First-principles data

Ag1 Al1 Au2 [P4/mmm, #123] by r2SCAN => atomic volume 16.7 Å^3/atom
Ru1 Sc1 Sn2 [I4/mmm, #139] by r2SCAN => atomic volume 20.5 Å^3/atom